DFT results

According to HISS+SOC, the (010) surface of InBi in Pmmn (11.3 Å film) has a work function Φ of 4.0 eV.